crystal, space group, functional, mean electron mass [electron masses]
Cs2 Li1 O4 V1, "Cmc2₁, #36", PBEsol, 3.68